Computed values

When the (100) surface of LaTiAlGe2 in I-4m2 (10.2 Å film) is calculated with r2SCAN+SOC, the average DOS within approximately ±0.2 eV of the Fermi level is 0.742 states/eV per atom.
When a (001)-oriented Sc3SeS2 surface in #71 (11.1 Å thin film) is calculated with DFT (LDA), the average DOS within approximately ±0.2 eV of the Fermi level is 0.603 states/eV per atom.
We ran optB86b-vdW on the (110) surface of MgSc2Zn in P4/mmm (9.4 Å film) and found that its average DOS within approximately ±0.2 eV of the Fermi level is 1.422 states/eV per atom.
We ran DFT-r2SCAN on a (10-11)-oriented Zr5C4 surface in #166 (8.6 Å thin film) and found that its average DOS within approximately ±0.2 eV of the Fermi level is 0.612 states/eV per atom.
When a (110) film of Ti3Sn (about 10 Å thick, with Pb for the outermost Sn) is calculated with DFT-PBEsol, the average DOS within approximately ±0.2 eV of the Fermi level is 1.307 states/eV per atom, the spin polarisation in the vicinity of the Fermi level is 1.38 % and the largest local magnetic moment (spin contribution) is 0.685 Bohr magnetons.
We ran MGGAC on a (100)-oriented AlCuNi2 surface in #119 (7.1 Å thin film) and found that its average DOS within approximately ±0.2 eV of the Fermi level is 0.701 states/eV per atom.
We ran DFT-HSE06 on a (10-10)-oriented Zr6GeBi2 surface in #189 (6.6 Å thin film) (remark: doubtful: the average over energy may be far from the value at the Fermi level itself, and can even change the other way) and found that its average DOS within approximately ±0.2 eV of the Fermi level is 0.557 states/eV per atom.
When a (10-10)-oriented Al3RhNb2 surface in #194 (4.5 Å thin film) is calculated with DFT-r2SCAN, the average DOS within approximately ±0.2 eV of the Fermi level is 0.999 states/eV per atom.
When PdHf2Ge2 in #127 is calculated with DFT-HSE06, the average DOS within approximately ±0.2 eV of the Fermi level is 0.305 states/eV per atom.
When a (010)-oriented WTi4 surface in #11 (9.1 Å thin film) is calculated with HISS, the average DOS within approximately ±0.2 eV of the Fermi level is 0.774 states/eV per atom.
When a (110)-oriented AlFe2Cr surface in #123 (7.8 Å thin film) is calculated with rev-vdW-DF2, the average DOS within approximately ±0.2 eV of the Fermi level is 0.930 states/eV per atom and the largest local magnetic moment (spin contribution) is 0.091 Bohr magnetons.
We ran HISS+SOC on the (100) surface of Y2Sb in I4/mmm (6.6 Å film) and found that its average DOS within approximately ±0.2 eV of the Fermi level is 0.845 states/eV per atom.
When the (110) surface of Pd2Au2Cu in C2/m (7.1 Å film) is calculated with optB88-vdW, the average DOS within approximately ±0.2 eV of the Fermi level is 0.581 states/eV per atom.
When a (100)-oriented InPt2Y2 surface in #127 (11.5 Å thin film) is calculated with DFT-HSE06 (remark: doubtful), the average DOS within approximately ±0.2 eV of the Fermi level is 0.450 states/eV per atom.
We ran HSE03 on a (11-20)-oriented AgPdZr surface in #194 (4.7 Å thin film) and found that its average DOS within approximately ±0.2 eV of the Fermi level is 0.722 states/eV per atom.
When a (11-20)-oriented MoNbTi2C4 surface in #166 (6.1 Å thin film) is calculated with r2SCAN+SOC, the average DOS within approximately ±0.2 eV of the Fermi level is 0.522 states/eV per atom.